Simulation summary

Q: What does r2SCAN give for IrGe2 [I4/mcm]?
A: The reflectance (450 nm) is 46 %, the reflectance (550 nm) is 48 %, the reflectance (633 nm) is 51 % and the reflectance (650 nm) is 52 %.

Q: What does r2SCAN give for Sn5In6Sr [Immm, No. 71]?
A: The formation energy is -0.06 eV/atom.

Task: estimate the r2SCAN result for W2AgCaO8 [P-1, No. 2].
Answer: mean Bader basin volume (Ag) 16.2 Å³, mean Bader basin volume (Ca) 12.2 Å³, mean Bader basin volume (W) 9.1 Å³ and mean Bader basin volume (O) 13.7 Å³

Task: estimate the r2SCAN result for Zr5CS5 [C2/m, No. 12].
Answer: mean Bader charge (Zr) 1.81 e, mean Bader charge (C) -2.25 e and mean Bader charge (S) -1.36 e

Task: estimate the r2SCAN result for Sn2RuLa [Cmcm, No. 63].
Answer: states at the Fermi level per eV per atom of its element (La 5d) 0.75, states at the Fermi level per eV per atom of its element (La 4f) 0.11, states at the Fermi level per eV per atom of its element (Ru 4d) 1.12, states at the Fermi level per eV per atom of its element (Sn 5s) 0.053 and states at the Fermi level per eV per atom of its element (Sn 5p) 0.40

Task: estimate the r2SCAN+rVV10 result for V2IrS6 [P-1, No. 2].
Answer: elastic constant (C45) 1.0 GPa, elastic constant (C46) -0.1 GPa and elastic constant (C56) -21.1 GPa

Q: What does r2SCAN give for Sn2Pt9Ni [P4/mmm, No. 123]?
A: The states at Fermi level with spin-orbit coupling is 0.59 per eV per atom.

Task: estimate the r2SCAN result for IrThSi3 [I4mm, No. 107].
Answer: mean Bader charge (Th) 1.87 e, mean Bader charge (Ir) -2.35 e and mean Bader charge (Si) 0.16 e

Q: What does r2SCAN give for Ba4AgTa3O12 [Im-3m]?
A: The elastic constant (C11) is 252 GPa, the elastic constant (C12) is 90.8 GPa and the elastic constant (C44) is 57.3 GPa.

Task: estimate the r2SCAN+rVV10 result for EuK2P2S7 [C2, No. 5].
Answer: plasma frequency 0.47 eV, rms Fermi velocity 0.84 ×10⁵ m/s, resistivity times mean free path 246 ×10⁻¹⁶ Ω m², lowest plasma frequency 0.15 eV, highest plasma frequency 0.63 eV and resistivity times mean free path along best axis 141 ×10⁻¹⁶ Ω m²

Task: estimate the r2SCAN+U result for IrCrO4 [Cmmm, No. 65].
Answer: plasma frequency 2.49 eV, rms Fermi velocity 2.55 ×10⁵ m/s, resistivity times mean free path 21.8 ×10⁻¹⁶ Ω m², lowest plasma frequency 2.07 eV, highest plasma frequency 3.00 eV and resistivity times mean free path along best axis 16.7 ×10⁻¹⁶ Ω m²

Task: estimate the r2SCAN result for CoRhP [Pnma].
Answer: magnetisation 0.24 T and spin polarisation at Fermi level -47 %

Q: What does r2SCAN+rVV10 give for Bi2Y6TeSe3 [C2/m, No. 12]?
A: The states at Fermi level with spin-orbit coupling is 0.37 per eV per atom.

Task: estimate the r2SCAN result for Ba5Sr3Au2 [Ibam].
Answer: formation energy -0.34 eV/atom

Q: What does r2SCAN give for VNa3O3Se [R3c, No. 161]?
A: The electron mass (in the ab plane) is 11 m_e and the electron mass (along c) is 5.6 m_e.

Task: estimate the r2SCAN result for Ti4GaC2P [P-6m2].
Answer: interband ε2 (3 eV) 14 and interband ε2 (5 eV) 12

Task: estimate the r2SCAN result for FeCo2AlC [P4/mmm].
Answer: states at the Fermi level per eV per atom of its element (Fe 3d) 0.38, states at the Fermi level per eV per atom of its element (Co 3d) 0.50, states at the Fermi level per eV per atom of its element (Al 3p) 0.080 and states at the Fermi level per eV per atom of its element (C 2p) 0.088

Q: What does r2SCAN+rVV10 give for BiBa4AsI2 [P2/m, No. 10]?
A: The hole mass (along b) is 0.45 m_e and the hole mass (along [101]) is 2.2 m_e.

Q: What does r2SCAN give for Zn5V4 [I4/mmm, No. 139]?
A: The log moment slope with log volume is 8.36 and the hydrostatic bulk modulus is 115 GPa.

Task: estimate the r2SCAN result for GaNbZr2 [P4/mmm, No. 123].
Answer: volume 19.4 Å³/atom

Q: What does r2SCAN give for In5Pt2Y [Immm, No. 71]?
A: The absorption of a small sphere in water (400 to 700 nm) is 13 μm²/μm³ and the absorption of a small sphere in water (700 to 1350 nm) is 4.3 μm²/μm³.

Q: What does HSE06 give for HgSrI2 [R-3m, No. 166]?
A: The calculated least direct gap is 3.99 eV, the calculated band gap with spin-orbit coupling is 3.82 eV and the calculated least direct gap with spin-orbit coupling is 3.88 eV.

Q: What does r2SCAN give for NdPrLa2O4Se3 [Amm2, No. 38]?
A: The mean Bader basin volume (La) is 19.6 Å³, the mean Bader basin volume (Pr) is 19.6 Å³, the mean Bader basin volume (Nd) is 17.5 Å³, the mean Bader basin volume (O) is 14.5 Å³ and the mean Bader basin volume (Se) is 31.4 Å³.

Q: What does HSE06 give for K3NaCe2S6 [C2/m]?
A: The calculated band gap is 2.50 eV.